Crystal, Case, Method, Remark, Result
a 4-atom Ag cluster on α-cristobalite SiO2(101) with 2.4 OSiMe3 and 2.4 OH per nm², "lowest form found, unreacted with the surface", GGA-PBEsol, the same calculation in r2SCAN+rVV10 missed its lab check; may include a change of the surface itself; an atom lies within the surface; a cluster changed between flat and heaped in this method; the flat form isn't level, energy per atom relative to the bulk metal 1.57 eV; E_b = (E_slab + n E_atom − E_cluster/slab)/n 1.52 eV; energy cost of dividing into two surface-bound clusters with 2 and 2 atoms 0.89 eV
a 6-atom Fe cluster on β-Si3N4(10-10) with 4.5 NH2 and 4.5 NH per nm², "lowest form found, unreacted with the surface", rev-vdW-DF2, the same calculation in r2SCAN+rVV10 missed its lab check, energy per atom relative to the bulk metal 1.92 eV; E_b = (E_slab + n E_atom − E_cluster/slab)/n 3.12 eV